DFT results

When a 2D form of Sb2Te3 (double layer, interlayer rotation 180°, Te–Te eclipsed across the interface) is calculated with HSE06, the calculated minimum direct band gap is 0.965 eV. We ran PBE+D3(BJ) on HfZrSe2Te2 [Cm] (1 + 1 superlattice) and found that its density of electronic states g(E) within roughly 0.4 eV on either side of the Fermi level is 0.223 states/eV per atom. We ran LDA on ordered Ta0.5Nb0.5C [P-6m2, no. 187] and found that its density of electronic states g(E) within roughly 0.4 eV on either side of the Fermi level is 0.419 states/eV per atom. When a sheet of BiSbSe2Te (two layers, parallel, Se over Se) is calculated with LDA (remark: doubtful), the VBM depth below vacuum is 5.56 eV. We ran PBE on Ti3Al [P63/mmc] and found that its density of electronic states g(E) within roughly 0.4 eV on either side of the Fermi level is 0.983 states/eV per atom. We ran MACE-MPA-0 (machine-learned potential) on HfScV2Al4Sb4 [C222, no. 21] (SL with (m, n) = (1, 1)) and found that its E_f is -0.10 eV per atom. We ran SevenNet-0 (machine-learned potential) on lanthanum yttrium aluminum oxide (LaYAl2O6) [R32, no. 155] (SL with (m, n) = (1, 1)) and found that its E_f is -3.32 eV per atom. We ran revPBE+D3(BJ) on ordered Sr0.5Ca0.5 [Pmmn, no. 59] (SL with (m, n) = (2, 2)) and found that its density of electronic states g(E) within roughly 0.4 eV on either side of the Fermi level is 1.165 states/eV per atom. We ran PET-MAD-S 1.6 (machine-learned potential) on lithium scandium selenide (LiScSe2) [P-6m2, no. 187] and found that its Voigt–Reuss–Hill shear modulus is 12.23 GPa, its Young's modulus (Voigt–Reuss–Hill average) is 33.90 GPa, its c11 is 57.42 GPa, its c12 is 54.00 GPa, its c13 is 20.16 GPa and its c33 is 155.0 GPa. We ran B3PW91 on scandium aluminum gallium nitride (Sc2AlGaN4) [P3m1, no. 156] (SL with (m, n) = (1, 1)) and found that its calculated VBM–CBM gap is 4.17 eV. We ran PBE on Ta2SnSiC4 [P3m1] (1 + 1 superlattice) and found that its calculated VBM–CBM gap is 0.00 eV. We ran LDA on ZrTiCl2F2 [P-3m1, no. 164] (SL with (m, n) = (2, 2)) (remark: doubtful) and found that its total magnetic moment per atom is 0.22 Bohr magnetons per atom. When scandium gallium indium nitride (ScGaInN3) [Pc, no. 7] (SL with (m, n) = (2, 2)) is calculated with SevenNet-l3i5+D3(BJ) (machine-learned potential), the bulk modulus is 149 GPa. When a 2D form of ordered AlSe0.5S0.5 (parallel bilayer, Se-on-Al stacking) is calculated with r2SCAN+D3(BJ), the calculated minimum direct band gap is 2.910 eV. When a 2D form of tungsten sulfide (WS2) (parallel bilayer, S-on-S stacking) is calculated with optB88-vdW, the interlayer binding energy of the bilayer is 0.307 J/m^2. Measurements on GaN (P63mc) find a band gap of 3.39 eV (wurtzite, 298 K). We ran GLLB-SC on wurtzite GaN [P63mc, no. 186] and found that its calculated VBM–CBM gap is 2.90 eV. We ran PBE on CdZnSeS [P-4m2] (2 + 2 superlattice) and found that its me* is 0.10 mₑ. When Mn2Cu2Cd2AlIn [P4mm, no. 99] (SL with (m, n) = (1, 1)) is calculated with r²SCAN, the density of electronic states g(E) within roughly 0.4 eV on either side of the Fermi level is 0.412 states/eV per atom, the spin polarization around the Fermi energy is -31.84 % and the highest spin magnetic moment among all atomic sites is 3.566 μ_B. When magnesium zinc mercury telluride (MgZnHgTe3) [Imm2, no. 44] is calculated with PET-OMAD-S (machine-learned potential), the E_f is -0.44 eV per atom. We ran PBE on ordered Cd0.5Zn0.5Te [I-42d, no. 122] (remark: doubtful: it includes the strain energy of another functional's geometry) and found that its E_f is -0.44 eV per atom. When PbGePAs [Cm, no. 8] is calculated with PET-OMat-S (machine-learned potential), the bulk modulus is 46 GPa. In experiments on Ir (Fm-3m), the band gap is 0 eV (fcc, a metal, no gap). When fcc Ir is calculated with r²SCAN, the calculated VBM–CBM gap is 0.00 eV. We ran PBE+D2 on a 2D form of ordered InSe0.5S0.5 (180°-twisted bilayer, Se-on-S stacking) (remark: doubtful) and found that its electron affinity χ is 4.86 eV. We ran rev-vdW-DF2 on a 2D form of GeSb2Se4 (two stacked monolayers, same orientation, selenium above deeper-lying selenium) (remark: doubtful) and found that its work function Φ is 4.72 eV. When a 2D form of BSb (double layer, interlayer rotation 180°, Sb–Sb eclipsed across the interface) is calculated with LDA, the calculated VBM–CBM gap is 0.00 eV. When Hf2ZrCBN [Pm, no. 6] (SL with (m, n) = (1, 1)) is calculated with PBEsol, the E_f is -1.22 eV per atom. When NiRuGeSi [P1, no. 1] (SL with (m, n) = (4, 4)) is calculated with PBE (remark: doubtful: the average over energy may be far from the value at the Fermi level itself, and can even change the other way), the density of electronic states g(E) within roughly 0.4 eV on either side of the Fermi level is 0.360 states/eV per atom. We ran MACE-MPA-0+D3(BJ) (machine-learned potential) on a 2D form of InSbSeTe2 (180°-twisted bilayer, Te-on-Se stacking) and found that its interlayer binding energy of the bilayer is 0.430 J/m^2. We ran optB88-vdW on Ge2S3Se [P3m1] and found that its E_f is -0.26 eV per atom. When FePdNiPt [P4/mmm] (1 + 1 superlattice) is calculated with WC (remark: doubtful: it includes the strain energy of another functional's geometry), the E_f is -0.11 eV per atom. In the lab, BiFeO3 (perovskite) shows a saturation moment per atom of 0.01 μB (in a saturating field, 5 K, weak ferromagnetism of canted antiferromagnet, epitaxial film, SQUID magnetometry). When bismuth iron oxide (BiFeO3) [R3c, no. 161] is calculated with PBEsol (remark: not the ground state), the total magnetic moment per atom is 0.64 Bohr magnetons per atom. When a sheet of PbSe is calculated with rev-vdW-DF2 (remark: doubtful), the VBM depth below vacuum is 6.53 eV.